RPBE on rescaled rev-vdW-DF2 geometries run on H substituting for one Ti atom at a depth of 4.5 Å in Ti(0001), H at the vacancy edge, cost of creating the vacancy included (remark: the same calculation in rev-vdW-DF2 missed its lab check on pure metals; magnetic, but relaxed without spin) finished: substitution energy (H taken from gaseous ½ H2, Ti returned to solid Ti) = 1.47 eV
HSE06 ΔSCF on r²SCAN+rVV10 geometries run on clean β-Ga₂O₃(010) slab, surface Ga atom (bonded to 3 O, and to F of the adsorbate; 0.1 Å below the adsorbate-free surface's top heavy atom; one of 2 alike) beside reacted WF6 (split into F5W (on Ga and O) and F (on Ga)), surface coverage 0.73 nm⁻² (remark: its lab check passed, but had no case like this; the surface is metastable, as it has a lower form; other products may be lower) finished: core-level Ga 2p3/2 binding-energy shift (relative to the substrate's own line) = 0.09 eV
ωB97M-V//ωB97X-D3(BJ) (ωB97X-V for some structures) run on product complex of the gas-phase ligand exchange Mo(N(CH3)2)4 + Al(CH3)3 → Mo(N(CH3)2)3(CH3) + Al(N(CH3)2)(CH3)2, singlet spin state (remark: not checked against measurements; spin-contaminated) finished: enthalpy at 298 K relative to the separated reactants = -108.5 kJ/mol
LAK ΔSCF on r²SCAN geometries run on amorphous In-Ga-Zn oxide (In:Ga:Zn = 3:2:1), In atom (with a share of the trapped electrons; neighbours O at 2.11, 2.12, 2.21, 2.48 and 2.48 Å; nearest metal In at 3.02 Å; 4.49 Å from the defect) at an O vacancy holding one H (charge -1; as H on metal; the missing O was bonded to 2 In, 1 Ga and 1 Zn; nearest metals Zn at 1.8 Å, Ga at 2.0 Å, In at 2.2 Å, In at 2.6 Å and In at 3.3 Å) (remark: not checked against measurements; a learned potential made the glass; it may ionize in a larger cell; metals trap two of the electrons, and in HSE06 such forms are almost never as stable as charge +1; includes a lasting rearrangement of the glass; without the cell's charged background, about 0.2 eV higher per unit of positive charge) finished: core-level In 3d binding-energy shift (relative to its element's mean in the defect-free film) = -0.60 eV
PBEsol run on moly disilicide in I4/mmm, #139, complex formed by B in an interstitial position and a vacant Mo site, in a hole beside the vacant site (remark: not checked against measurements) finished: formation energy relative to that of off-center B on Mo's site = -0.55 eV, formation energy relative to that of B's most stable site (extreme Mo-rich limit, where a native defect costs no energy) = 7.42 eV, formation energy relative to that of B's most stable site (extreme Si-rich limit, where a native defect costs no energy) = 0.00 eV, formation energy relative to that of B's most stable site (chemical potentials midway between their two extremes) = 3.10 eV
RPBE//rev-vdW-DF2 run on Al(CH₃)₃ adsorbed on Al-terminated γ-TiAl(110) precovered with 17.5 F per nm², 1.37 nm² surface supercell (remark: the same calculation in rev-vdW-DF2 missed its lab check on clean surfaces; the surface itself rearranges; an adsorbed state may be short-lived; the layer has a lower arrangement that the search missed; the search may have missed a lower arrangement of the layer; may include a further rebuilding of the surface; it binds differently on the clean surface) finished: change in adsorption energy from the clean surface (positive if weaker) = -0.16 eV
HISS run on O vacancy near the interface of Hf₀.₅Zr₀.₅O₂/SiO₂ on the Si(001) substrate, Si(001)/a-SiO₂, lower interface (#4), 1.0 Å into the SiO₂, bonded to 2 Si (remark: one site in one model; a metastable level in HSE06; not converged with the cell's size; the same calculation in HSE06 missed its lab check) finished: transition level above valence band of Si (+2/+1) = 0.79 eV
rev-vdW-DF2 run on surface reaction Mo(PF₃)₄_ads → Mo(PF₃)₃_ads + PF₃_ads on Mo₅Si₃(110), Si termination (remark: this method puts whole depositions too far uphill) finished: reaction energy (each species adsorbed separately) = -1.01 eV
HISS run on rock-salt magnesium monoxide, substitutional Hg on the Mg site, spin-polarized, total moment 2 μB at charge state +2 and 1 μB at charge state +1 (remark: such barriers missed their lab check, and real ones can be far lower) finished: classical capture barrier from the configuration-coordinate curves (hole capture at charge +1) = 0.01 eV, Marcus capture barrier (hole capture at charge +1) = 0.01 eV
HSE06 on r²SCAN+rVV10 geometries run on polar o-phase (Pca21) HfO₂ (111) film with 2 layers of metal ions and vacuum on both sides, c as the polar axis, 4 O removed from each side per 45 Å² cell, 2 F added for every O removed (remark: not checked against measurements) finished: energy of the crystal that it was cut from relative to the bulk monoclinic (P21/c) phase = 72.4 meV per cation
ωB97M-V//ωB97X-D3(BJ) run on the gas-phase dissociation Ni(Me-amd)2⁺ → Ni(Me-amd)⁺ + Me-amd, Me-amd: N,N'-dimethylacetamidinato (remark: not checked against measurements) finished: dissociation energy at 0 K = 3.49 eV
r²SCAN with HSE06 band edges run on Ga7AlAs8 in F-43m, Ru on Ga's site, an ordered alloy, on the 4a site with 4 As neighbours at a mean 2.46 Å (remark: unreliable, as a larger cell changes the relaxation energy greatly) finished: relaxation energy (electron capture at charge +1) = 0.14 eV, mean phonon energy (electron capture at charge +1) = 23 meV
PBEsol run on a single Pt adatom on diamond(111), with one H on each top C atom (remark: the same calculation in r2SCAN+rVV10 missed its lab check on metal adatoms; it has partly or wholly broken a bond of the surface) finished: adsorption energy from the free atom (negative if bound) = -2.985 eV
HSE06 run on O-site F in amorphous Ga-Zn mixed oxide ([Ga]:[Zn] = 1:5), mean over 4 sites with 1 Ga + 2 Zn around the defect's anion (remark: a learned potential made the glass; not checked against measurements; a lower hop is often missed; one hop doesn't show how mobile it is) finished: lowest single-hop barrier (charge +1, F moves to another place) = 1.29 eV
r²SCAN+rVV10 run on Ge(111), with one H on each top Ge atom, etch step (*Ge)SiHCl2 + H(g) → *Ge• + SiH2Cl2(g) (H• breaking the last Si-Ge back bond, from the Si side), 1.25 nm² cell (remark: its electronic state is in doubt; the saddle covers only a later part of the step) finished: zero-point correction to the activation barrier (from the start of the path) = 0.00 eV, zero-point correction to the transition-state energy (relative to the separated reactants) = 0.20 eV
HSE06 run on indium gallium zinc oxide in P2/m, #10, complex formed by substitutional W on the In site and a vacant In site, Ga and Zn ordered in rows, charge -1, spin 1/2, on the In site with 6 O at a mean 2.19 Å and the In site with 6 O at a mean 2.19 Å, about C1 symmetry, nucleus: O with 1 W at 2.03 Å, 1 Zn at 2.03 Å and 2 In at 2.21 to 2.22 Å, 2.03 Å from the atom with the most spin (remark: sensitive to the k-mesh) finished: principal ¹⁷O hyperfine value (smallest in size) = -0.72 MHz, principal ¹⁷O hyperfine value (middle in size) = -0.98 MHz, principal ¹⁷O hyperfine value (largest in size) = -13.6 MHz, core-polarization part of the isotropic ¹⁷O hyperfine coupling = 1.27 MHz
r²SCAN run on copper substituted for aluminum at the coincidence interface of RuAl(110) and oxygen-terminated alpha-quartz SiO₂(0001), one impurity atom per 1.26 nm², near-coincidence match of 10:6 surface cells, in-plane rotation 0°, misfit accommodated by straining SiO₂ 1.1% and -1% (remark: not checked against measurements; an idealized interface, with no sites tried inside the SiO2; the partner has distorted; may not be fully relaxed; the host has moments that may be an artifact; the interface was relaxed in a higher electronic state; the conductor would break within itself first; the fracture surfaces are metastable; the bare oxygen-rich face may have a lower form) finished: free-surface segregation energy from a substitutional site in bulk RuAl (negative if bound) (solute on the RuAl fracture surface) = -1.37 eV
r²SCAN on HSE06 geometries run on HfZrO4 in Pc, Sr on Hf's site next to Ti on Hf's site, polar orthorhombic phase, Hf and Zr in alternate (001) planes, charge -1, spin 1/2, about C1 symmetry, nucleus: Ti with 6 O at 1.77 to 2.22 Å, part of the defect, 3.87 Å from the atom with the most spin (remark: not checked against measurements; this charge is never the stable one) finished: quadrupole coupling eQVzz/h of ⁴⁷Ti = -35.3 MHz
rev-vdW-DF2 run on reaction AlH(CH3)2* → AlH(CH3)* + CH3* on Al/Ni-terminated NiAl(110) precovered with 3.0 Me-amd per nm², 1.64 nm² cell, Me-amd: N,N'-dimethylacetamidinate (remark: this method missed its lab check on clean surfaces' barriers; the barrier may be too high, as the path starts above the reactants' lowest state; the layer rearranges into a higher form than its reference, and a lower one may exist) finished: activation barrier from the adsorbed reactant = 0.60 eV, reverse activation barrier from the separately adsorbed products = 1.00 eV, energy of the transition state relative to the gas-phase reactant = -0.35 eV
r²SCAN run on CuAu-I ordered In₀.₅Ga₀.₅As, complex formed by substitutional Si on the In site and substitutional Zn on the Ga site, In and Ga in alternate (001) planes (the real alloy is mostly random), charge 0, C1 symmetry, atom: the defect's Si, with 4 As as neighbours finished: single-atom (Einstein) wavenumber (stiffest axis, with all other atoms held) = 337 cm-1, single-atom (Einstein) wavenumber (middle axis, with all other atoms held) = 321 cm-1, single-atom (Einstein) wavenumber (softest axis, with all other atoms held) = 320 cm-1
HSE06 run on m-HfO₂(001)/a-SiO₂ heterostructure, Hf atom (bonded to 5 O at 1.97 to 2.20 Å; 2.0 Å from the defect's centre; 1.8 Å into the monoclinic HfO2 from the interface) at an O vacancy (charge -2; 3.5 Å into the monoclinic HfO2 from the interface) in a stack (remark: one small model of the interface) finished: intrinsic-atomic-orbital (IAO) charge of Hf (ground state) = 1.03 e
HSE06 on r²SCAN geometries run on a-GaZnO (Ga:Zn = 2:1), O atom (bonded to 3 Ga; 2.80 Å from the defect) at an O vacancy (charge 0; the missing O was bonded to 2 Ga and 1 Zn; nearest metals Ga at 1.4 Å, Ga at 1.5 Å, Zn at 2.1 Å, Zn at 3.1 Å and Ga at 3.1 Å) (remark: such values missed their lab check; a learned potential made the glass) finished: quadrupole coupling C_Q of ¹⁷O = 5.81 MHz
a mean-field microkinetic model on rev-vdW-DF2 (worse than guessing on published processes) run on thermal ALD of Ru on Ru(10-15) using Ru(chd)(CO)₃ followed by O₃ and then H₂, doses: 10 Pa for 2 s then 100 Pa for 10 s then 100 Pa for 10 s, with 5 s purges, chd: 1,3-cyclohexadiene (remark: this model missed its lab check; every site acts as a step edge in the model; the precursor already loosens a ligand as it lands; the model has no sink for the precursor's carbon, so any that stays limits growth; saturation is unsure, as dense layers rebuild the surface; no growth of Ru; that may be false, as this functional puts deposition too far uphill) finished: net Ru growth per cycle (100 °C) = 0.019 atoms/nm²
transition-state theory on RPBE//r²SCAN+rVV10 run on fluorine-passivated α-Al₂O₃(0001) with 10.2 fluorine atoms per nm², ligand transfer F* + HI → I* + HF, which hands I to a top Al atom (originally bonded to 2 O and 2 F), surface unit cell of 1.37 nm² (remark: r2SCAN+rVV10 missed its lab check on barriers; a lower path may exist; the starting site has a lower form) finished: log10 of the rate of crossing the barrier in s⁻¹ (from the gas at 1 Torr, per free site, 150 °C) = -6.1, log10 of the rate of crossing the barrier in s⁻¹ (from the gas at 1 Torr, per free site, 250 °C) = -4.5, log10 of the rate of crossing the barrier in s⁻¹ (from the gas at 1 Torr, per free site, 350 °C) = -3.3
r²SCAN molecular dynamics run on Si₀.₅Ge₀.₅(100)-2×1 passivated with one chlorine atom per dimer atom, one impact of a neutral 5 eV H atom, 0° incidence, line of flight 0.53 Å from Cl located 2.0 Å above the top and 1.22 Å from Ge located at the top, surface temperature 0 K (remark: not checked against measurements; one trajectory, not a mean) finished: number of the slab's bonds left broken = 0.00
HSE06 run on 4H-SiC in P63mc, Mg on Si's site next to P on Si's site, 4H polytype, charge +1, spin 1, on the quasi-cubic site of Si and the quasi-cubic site of Si, about C1 symmetry, nucleus: C with 3 Si at 1.85 to 1.87 Å and 1 Mg at 2.15 Å, with the most spin finished: principal ¹³C hyperfine value (smallest in size) = -2.40 MHz, principal ¹³C hyperfine value (middle in size) = -3.52 MHz, principal ¹³C hyperfine value (largest in size) = 71.1 MHz, core-polarization part of the isotropic ¹³C hyperfine coupling = -28.9 MHz
ωB97M-V/C-PCM//B3LYP-D4 run on cleavage of the Si–Ge bond by aqueous HF₂⁻ in the Si(SiH₃)₂(OH)-GeH₃ cluster model of SiGe, with 3 extra explicit water molecules and 1 M etchant, via an associative route (remark: this method missed its lab check; no saddle was found, so a constrained structure stands in for it; in ωB97M-V/SMD it lies below a neighboring minimum, so is no barrier from that side) finished: Gibbs energy of the second transition state relative to the separated reactants (Si-Ge breaks, 25 °C) = 43.4 kJ/mol
r²SCAN+rVV10 run on ZnEt2 adsorbed on AlN(0001), with three F for every four top Al atoms, coverage 1.00 per nm², reacted: split into ZnC2H5 (on F) and C2H5 (on Al), 1 Zn-C bond opened (remark: not checked against measurements; the slab has an unscreened polarization field; other products may be lower) finished: reactive adsorption energy from the gas (negative if exothermic) = -3.19 eV
PBEsol ΔSCF on HSE06 geometries run on Al₂O₃/In₀.₅Ga₀.₅As(001) stack (As-terminated substrate), As atom (bonded to 1 H at 1.51 Å, 1 As at 2.44 Å, 1 Ga at 2.50 Å and 1 In at 2.71 Å; bonded to the added H; 1.4 Å into the In0.5Ga0.5As from the interface) at a regular As-As bond with added 2 H (charge +2; 1.1 Å into the In0.5Ga0.5As from the interface) in a stack (remark: atoms' shifts narrowly missed their lab check; one small model of the interface; the alloy is an ordered stand-in; atoms move off their sites) finished: core-level As 3d binding-energy shift (relative to the same atom without the defect) = 1.21 eV, initial-state part of the As 3d shift (relative to the same atom without the defect) = 1.02 eV, final-state (screening) part of the As 3d shift (relative to the same atom without the defect) = 0.19 eV
r²SCAN run on a-GaZnO (Ga:Zn = 5:1), Ga atom (bonded to 5 O; 3.50 Å from the defect) at an O vacancy (charge 0; the missing O was bonded to 3 Ga; nearest metals Ga at 1.3 Å, Ga at 1.4 Å, Ga at 3.0 Å, Ga at 3.2 Å and Ga at 3.5 Å) (remark: not checked against measurements; a learned potential made the glass; includes a lasting rearrangement of the glass; with the core hole its sign may differ) finished: initial-state Ga 1s binding-energy shift (relative to its element's mean in the defect-free film) = -0.14 eV, initial-state Ga 1s binding-energy shift (relative to the same atom without the defect) = 0.41 eV
r²SCAN run on amorphous multicomponent oxide with In, Ga and Zn cations in a mole ratio of 2:1:3, O atom (bonded to 2 In and 1 Ga; 2.63 Å from the defect) at an O vacancy holding one H (charge +1; as H on metal; the missing O was bonded to 3 In and 1 Zn; nearest metals In at 2.0 Å, Zn at 2.3 Å, In at 2.4 Å, In at 2.5 Å and Zn at 2.8 Å) (remark: not checked against measurements; a learned potential made the glass; without the cell's charged background, about 0.2 eV higher per unit of positive charge; with the core hole its sign may differ) finished: initial-state O 1s binding-energy shift (relative to its element's mean in the defect-free film) = 0.08 eV, initial-state O 1s binding-energy shift (relative to the same atom without the defect) = 0.03 eV
r²SCAN+rVV10 run on gadolinium-doped HfO₂ in the polar Pca2_1 phase, Gd on 6.25% of cation sites with compensating V_O on 1.56% of O sites, (001) thin film, +2% epitaxial strain, one Hf₃₀Gd₂O₆₃ SQS supercell, lowest unconstrained path found for ferroelectric switching of 32 f.u. (remark: not checked against measurements; the path passes a structure below both polar states; its saddle is one of uniform reversal) finished: switching barrier = 12.1 meV per formula unit